{"formula": "monoclinic AlCu", "sg": "C2/m", "case": "pair made of a Cu vacancy defect and the F interstitial, vacancy on the 4i Cu site whose nearest neighbor is Al at 2.38 Å, cell with β = 125°", "xc": "RPBE", "remark": "not checked against measurements; a lower pair with a displaced host atom isn't counted", "E_f − E_f,min for F sites, Cu-rich limit bounded by zero native defect formation energy [eV]": 0.00, "E_f − E_f,min for F sites, Al-rich limit bounded by zero native defect formation energy [eV]": 0.00, "relative formation energy of F (most stable site = 0) at chemical potentials midway between the two limits [eV]": 0.00}